Computed values

TiV₂S₄Se₂ in P-3m1, trigonal by vdW-DF2 → heat of formation -1.04 eV/atom